ZrO2 (space group P42/nmc), tetragonal structure, in tension along [110], other stresses relaxed / DFT (r2SCAN) (remark: past the first instability in r2SCAN) / transverse strain ε⊥ orthogonal to [001] and the load under an applied tensile strain of 50% -10.6 % / transverse strain ε⊥ orthogonal to [001] and the load under an applied tensile strain of 52.5% -11.1 % / transverse strain ε⊥ orthogonal to [001] and the load under an applied tensile strain of 55% -12.5 %
Pd (space group Fm-3m), in tension along [111], other stresses relaxed / DFT (r2SCAN) (remark: a lower, probably false magnetic state was set aside; past the first instability in r2SCAN) / transverse strain ε⊥ orthogonal to [1-10] and the load under an applied tensile strain of 10% -2.5 % / transverse strain ε⊥ orthogonal to [1-10] and the load under an applied tensile strain of 12.5% -2.8 % / transverse strain ε⊥ orthogonal to [1-10] and the load under an applied tensile strain of 15% -3.1 % / transverse strain ε⊥ orthogonal to [1-10] and the load under an applied tensile strain of 17.5% -3.4 % / transverse strain ε⊥ orthogonal to [1-10] and the load under an applied tensile strain of 18.8% -3.5 % / transverse strain ε⊥ orthogonal to [1-10] and the load under an applied tensile strain of 20% -3.6 %
TiAl (space group P4/mmm), L10 structure, in compression along [001], other stresses relaxed / DFT (r2SCAN) (remark: past the first instability in r2SCAN) / ε_trans along [100] at ε_axial = −12% 5.1 % / ε_trans along [100] at ε_axial = −14% 6.3 %
Si3N4 (space group P31c), α-Si3N4-type structure, in tension along [10-10], other stresses relaxed / DFT (r2SCAN) / transverse strain ε⊥ orthogonal to [1-210] and the load under an applied tensile strain of 1% -0.2 % / transverse strain ε⊥ orthogonal to [1-210] and the load under an applied tensile strain of 2.5% -0.5 % / transverse strain ε⊥ orthogonal to [1-210] and the load under an applied tensile strain of 5% -0.9 % / transverse strain ε⊥ orthogonal to [1-210] and the load under an applied tensile strain of 7.5% -1.3 % / transverse strain ε⊥ orthogonal to [1-210] and the load under an applied tensile strain of 10% -1.6 % / transverse strain ε⊥ orthogonal to [1-210] and the load under an applied tensile strain of 12.5% -1.9 %
Ru (space group P63/mmc), ordered alloy with Cr on 1 of 16 Ru sites, neutral Ru15Cr cell of symmetry P-6m2, in tension along [0001], other stresses relaxed / DFT (r2SCAN) / transverse strain ε⊥ orthogonal to [2-1-10] and the load under an applied tensile strain of 15% -2.4 %
CoSi (space group P213), B20 structure, in tension along [110], other stresses relaxed / DFT (r2SCAN) / transverse strain along [001] at 1% tensile strain -0.3 % / transverse strain along [001] at 2.5% tensile strain -0.7 % / transverse strain along [001] at 5% tensile strain -1.3 % / transverse strain along [001] at 7.5% tensile strain -1.9 % / transverse strain along [001] at 10% tensile strain -2.5 % / transverse strain along [001] at 12.5% tensile strain -3.0 %
NbAl3 (space group I4/mmm), D022 structure, in tension along [111], other stresses relaxed / DFT (r2SCAN) / transverse strain along [1-10] at 1% tensile strain -0.1 % / transverse strain along [1-10] at 2.5% tensile strain -0.3 % / transverse strain along [1-10] at 5% tensile strain -0.5 % / transverse strain along [1-10] at 7.5% tensile strain -0.6 % / transverse strain along [1-10] at 10% tensile strain -0.7 % / transverse strain along [1-10] at 12.5% tensile strain -0.9 %
Mo3Si (space group Pm-3n), Cr3Si-type structure, in tension along [111], other stresses relaxed / DFT (r2SCAN) / transverse strain along [1-10] at 15% tensile strain -3.9 % / transverse strain along [1-10] at 17.5% tensile strain -4.5 % / transverse strain along [1-10] at 20% tensile strain -5.1 % / transverse strain along [1-10] at 22.5% tensile strain -5.8 % / transverse strain along [1-10] at 25% tensile strain -6.5 %
VAl3 (space group I4/mmm), D022 structure, in tension along [001], other stresses relaxed / DFT (r2SCAN) (remark: run without spin, though a magnetic state lies lower at the highest stress; past the first instability in r2SCAN) / transverse strain along [100] at 32.5% tensile strain -1.8 %
CaO (space group Fm-3m), in tension along [111], other stresses relaxed / DFT (r2SCAN) / transverse strain ε⊥ orthogonal to [1-10] and the load under an applied tensile strain of 1% -0.2 % / transverse strain ε⊥ orthogonal to [1-10] and the load under an applied tensile strain of 2.5% -0.5 % / transverse strain ε⊥ orthogonal to [1-10] and the load under an applied tensile strain of 5% -0.9 % / transverse strain ε⊥ orthogonal to [1-10] and the load under an applied tensile strain of 7.5% -1.3 % / transverse strain ε⊥ orthogonal to [1-10] and the load under an applied tensile strain of 10% -1.5 % / transverse strain ε⊥ orthogonal to [1-10] and the load under an applied tensile strain of 12.5% -1.7 %
BN (space group P63mc), wurtzite structure, in tension along [2-1-10], other stresses relaxed / DFT (r2SCAN) / transverse strain ε⊥ orthogonal to [0001] and the load under an applied tensile strain of 1% -0.1 % / transverse strain ε⊥ orthogonal to [0001] and the load under an applied tensile strain of 2.5% -0.3 % / transverse strain ε⊥ orthogonal to [0001] and the load under an applied tensile strain of 5% -0.6 % / transverse strain ε⊥ orthogonal to [0001] and the load under an applied tensile strain of 7.5% -1.0 % / transverse strain ε⊥ orthogonal to [0001] and the load under an applied tensile strain of 10% -1.3 % / transverse strain ε⊥ orthogonal to [0001] and the load under an applied tensile strain of 12.5% -1.5 %
TiSi2 (space group Cmcm), C49 structure, axes a < c < b, in tension along [001], other stresses relaxed / DFT (r2SCAN) (remark: past the first instability in r2SCAN) / transverse strain ε⊥ orthogonal to [100] and the load under an applied tensile strain of 15% -2.1 % / transverse strain ε⊥ orthogonal to [100] and the load under an applied tensile strain of 17.5% -2.3 % / transverse strain ε⊥ orthogonal to [100] and the load under an applied tensile strain of 20% -2.5 % / transverse strain ε⊥ orthogonal to [100] and the load under an applied tensile strain of 22.5% -2.6 %
Mo (space group Im-3m), ordered alloy with La substituting for 1 of 16 Mo atoms, neutral Mo15La cell of symmetry Pm-3m, in tension along [100], other stresses relaxed / DFT (r2SCAN) / transverse strain along [010] at 1% tensile strain -0.2 % / transverse strain along [010] at 2.5% tensile strain -0.6 % / transverse strain along [010] at 5% tensile strain -1.1 % / transverse strain along [010] at 7.5% tensile strain -1.7 % / transverse strain along [010] at 8.8% tensile strain -2.0 % / transverse strain along [010] at 10% tensile strain -2.3 %
ZrS2 (space group P-3m1), 1T polytype, in tension along [0001], other stresses relaxed / r²SCAN+rVV10 / transverse strain ε⊥ orthogonal to [2-1-10] and the load under an applied tensile strain of 12.5% -0.1 % / transverse strain ε⊥ orthogonal to [2-1-10] and the load under an applied tensile strain of 15% -0.1 %
Sn (space group I41/amd), white-tin-type structure, in tension along [110], other stresses relaxed / DFT (r2SCAN) / transverse strain ε⊥ orthogonal to [001] and the load under an applied tensile strain of 1% -0.3 % / transverse strain ε⊥ orthogonal to [001] and the load under an applied tensile strain of 2.5% -0.7 % / transverse strain ε⊥ orthogonal to [001] and the load under an applied tensile strain of 5% -1.3 % / transverse strain ε⊥ orthogonal to [001] and the load under an applied tensile strain of 7.5% -2.1 % / transverse strain ε⊥ orthogonal to [001] and the load under an applied tensile strain of 10% -3.0 % / transverse strain ε⊥ orthogonal to [001] and the load under an applied tensile strain of 12.5% -4.3 %
InAs (space group F-43m), under a constant hydrostatic pressure of 8 GPa, in tension along [100], other stresses relaxed, stress and strain counted from the hydrostatic state / DFT (r2SCAN) (remark: past the first instability in r2SCAN) / transverse strain ε⊥ orthogonal to [010] and the load under an applied tensile strain of 20% -6.7 % / transverse strain ε⊥ orthogonal to [010] and the load under an applied tensile strain of 22.5% -7.4 % / transverse strain ε⊥ orthogonal to [010] and the load under an applied tensile strain of 25% -8.2 % / transverse strain ε⊥ orthogonal to [010] and the load under an applied tensile strain of 27.5% -9.0 % / transverse strain ε⊥ orthogonal to [010] and the load under an applied tensile strain of 30% -10.0 % / transverse strain ε⊥ orthogonal to [010] and the load under an applied tensile strain of 31.2% -10.6 %
NbN (space group Fm-3m), in compression along [110], other stresses relaxed / DFT (r2SCAN) (remark: in r2SCAN the structure is unstable, or nearly so, even before it's strained) / ε_trans along [001] at ε_axial = −7% -0.3 % / ε_trans along [001] at ε_axial = −8% -0.7 %
VN (space group Fm-3m), in tension along [111], other stresses relaxed / DFT (r2SCAN) (remark: in r2SCAN the structure is unstable, or nearly so, even before it's strained) / transverse strain along [1-10] at 1% tensile strain -0.3 % / transverse strain along [1-10] at 2.5% tensile strain -0.8 % / transverse strain along [1-10] at 5% tensile strain -1.5 % / transverse strain along [1-10] at 7.5% tensile strain -2.3 % / transverse strain along [1-10] at 10% tensile strain -3.1 % / transverse strain along [1-10] at 12.5% tensile strain -3.9 %
Pd2Al3 (space group P-3m1), D513 structure, in tension along [2-1-10], other stresses relaxed / DFT (r2SCAN) (remark: past the first instability in r2SCAN) / transverse strain along [01-10] at 15% tensile strain -3.1 % / transverse strain along [01-10] at 17.5% tensile strain -3.3 % / transverse strain along [01-10] at 20% tensile strain -3.6 % / transverse strain along [01-10] at 22.5% tensile strain -3.9 % / transverse strain along [01-10] at 25% tensile strain -4.0 % / transverse strain along [01-10] at 27.5% tensile strain -4.1 %
IrAl3 (space group P63/mmc), Na3As-type structure, in tension along [0001], other stresses relaxed / DFT (r2SCAN) / transverse strain along [2-1-10] at 1% tensile strain -0.1 % / transverse strain along [2-1-10] at 2.5% tensile strain -0.2 % / transverse strain along [2-1-10] at 5% tensile strain -0.5 % / transverse strain along [2-1-10] at 7.5% tensile strain -0.7 % / transverse strain along [2-1-10] at 10% tensile strain -0.9 % / transverse strain along [2-1-10] at 12.5% tensile strain -1.1 %
Ni2Si (space group Pnma), Co2Si-type structure, axes b < a < c, in tension along [001], other stresses relaxed / DFT (r2SCAN) / transverse strain ε⊥ orthogonal to [100] and the load under an applied tensile strain of 15% -5.1 % / transverse strain ε⊥ orthogonal to [100] and the load under an applied tensile strain of 17.5% -6.2 % / transverse strain ε⊥ orthogonal to [100] and the load under an applied tensile strain of 18.3% -6.5 % / transverse strain ε⊥ orthogonal to [100] and the load under an applied tensile strain of 18.8% -7.1 % / transverse strain ε⊥ orthogonal to [100] and the load under an applied tensile strain of 19.1% -7.5 %
SnO2 (space group P42/mnm), rutile-type structure, in tension along [100], other stresses relaxed / DFT (r2SCAN) (remark: past the first instability in r2SCAN) / transverse strain ε⊥ orthogonal to [010] and the load under an applied tensile strain of 25% -3.5 % / transverse strain ε⊥ orthogonal to [010] and the load under an applied tensile strain of 27.5% -3.8 % / transverse strain ε⊥ orthogonal to [010] and the load under an applied tensile strain of 30% -4.1 % / transverse strain ε⊥ orthogonal to [010] and the load under an applied tensile strain of 32.5% -4.3 % / transverse strain ε⊥ orthogonal to [010] and the load under an applied tensile strain of 35% -4.6 %
Ti5Si3 (space group P63/mcm), Mn5Si3-type structure, in tension along [2-1-10], other stresses relaxed / DFT (r2SCAN) (remark: run without spin, though a magnetic state lies lower at the highest stress) / transverse strain ε⊥ orthogonal to [0001] and the load under an applied tensile strain of 15% -4.1 % / transverse strain ε⊥ orthogonal to [0001] and the load under an applied tensile strain of 17.5% -4.6 % / transverse strain ε⊥ orthogonal to [0001] and the load under an applied tensile strain of 20% -5.1 % / transverse strain ε⊥ orthogonal to [0001] and the load under an applied tensile strain of 22.5% -5.6 %
CuAl2 (space group I4/mcm), C16 structure, in tension along [001], other stresses relaxed / DFT (r2SCAN) / transverse strain ε⊥ orthogonal to [100] and the load under an applied tensile strain of 1% -0.2 % / transverse strain ε⊥ orthogonal to [100] and the load under an applied tensile strain of 2.5% -0.6 % / transverse strain ε⊥ orthogonal to [100] and the load under an applied tensile strain of 5% -1.2 % / transverse strain ε⊥ orthogonal to [100] and the load under an applied tensile strain of 5.6% -1.4 % / transverse strain ε⊥ orthogonal to [100] and the load under an applied tensile strain of 6.2% -1.6 % / transverse strain ε⊥ orthogonal to [100] and the load under an applied tensile strain of 6.9% -1.9 %
Ni3Al (space group Pm-3m), L12 structure, in tension along [100], other stresses relaxed / DFT (PBEsol) (remark: past the first instability in PBEsol) / transverse strain along [010] at 27.5% tensile strain -5.6 % / transverse strain along [010] at 30% tensile strain -5.7 % / transverse strain along [010] at 32.5% tensile strain -5.9 % / transverse strain along [010] at 35% tensile strain -6.1 % / transverse strain along [010] at 37.5% tensile strain -6.3 % / transverse strain along [010] at 40% tensile strain -6.4 %
CdS (space group P63mc), wurtzite structure, in tension along [0001], other stresses relaxed / DFT (r2SCAN) / transverse strain ε⊥ orthogonal to [2-1-10] and the load under an applied tensile strain of 1% -0.3 % / transverse strain ε⊥ orthogonal to [2-1-10] and the load under an applied tensile strain of 2.5% -0.8 % / transverse strain ε⊥ orthogonal to [2-1-10] and the load under an applied tensile strain of 5% -1.5 % / transverse strain ε⊥ orthogonal to [2-1-10] and the load under an applied tensile strain of 7.5% -2.2 % / transverse strain ε⊥ orthogonal to [2-1-10] and the load under an applied tensile strain of 10% -2.9 % / transverse strain ε⊥ orthogonal to [2-1-10] and the load under an applied tensile strain of 12.5% -3.4 %
Al3Sc (space group Pm-3m), L12 structure, in compression along [110], other stresses relaxed / DFT (r2SCAN) (remark: past the first instability in r2SCAN) / ε_trans along [001] at ε_axial = −30% 8.5 %
NiAl3 (space group Pnma), cementite-type structure, axes c < a < b, in tension along [100], other stresses relaxed / DFT (r2SCAN) / transverse strain along [010] at 15% tensile strain -2.8 %
LiF (space group Fm-3m), in tension along [111], other stresses relaxed / DFT (r2SCAN) (remark: past the first instability in r2SCAN) / transverse strain along [1-10] at 17.5% tensile strain -0.8 % / transverse strain along [1-10] at 20% tensile strain -0.6 % / transverse strain along [1-10] at 22.5% tensile strain -0.5 % / transverse strain along [1-10] at 25% tensile strain -0.2 % / transverse strain along [1-10] at 27.5% tensile strain 0.2 % / transverse strain along [1-10] at 30% tensile strain 0.6 %
V (space group Im-3m), in tension along [100], other stresses relaxed / DFT (r2SCAN) / transverse strain ε⊥ orthogonal to [010] and the load under an applied tensile strain of 1% -0.4 % / transverse strain ε⊥ orthogonal to [010] and the load under an applied tensile strain of 2.5% -0.9 % / transverse strain ε⊥ orthogonal to [010] and the load under an applied tensile strain of 5% -1.6 %
ZrN (space group Fm-3m), under a constant hydrostatic pressure of 8 GPa, in tension along [100], other stresses relaxed, stress and strain counted from the hydrostatic state / DFT (r2SCAN) (remark: past the first instability in r2SCAN) / transverse strain along [010] at 10% tensile strain -1.4 % / transverse strain along [010] at 12.5% tensile strain -1.7 % / transverse strain along [010] at 13.4% tensile strain -1.9 % / transverse strain along [010] at 15% tensile strain -2.1 % / transverse strain along [010] at 17.5% tensile strain -2.4 %
TaAl3 (space group I4/mmm), D022 structure, in compression along [100], other stresses relaxed / DFT (r2SCAN) / lateral strain normal to both the load axis and [010] at 11% axial compression 2.6 % / lateral strain normal to both the load axis and [010] at 11.6% axial compression 2.8 % / lateral strain normal to both the load axis and [010] at 12% axial compression 3.0 % / lateral strain normal to both the load axis and [010] at 12.5% axial compression 3.2 % / lateral strain normal to both the load axis and [010] at 13% axial compression 3.4 % / lateral strain normal to both the load axis and [010] at 14% axial compression 4.0 %